First-principles data

In experiments on CsNC (Pm-3m), the formation enthalpy is -121 kJ/mol (298.15 K). CsNC (space group Amm2, orthorhombic) was studied in PBEsol, where its ΔEf equals -0.22 eV atom⁻¹.
GaAlO3 (space group Cm, monoclinic) was studied in revPBE, where its ΔEf equals -2.32 eV atom⁻¹.
Within PBEsol, KNaTeO3 (space group P3, trigonal) is found to have a ΔEf of -1.52 eV atom⁻¹.
G-phase Hf6Ni16Ge7 was studied in PBE (remark: doubtful: it includes the strain energy of another functional's geometry), where its ΔEf equals -0.57 eV atom⁻¹.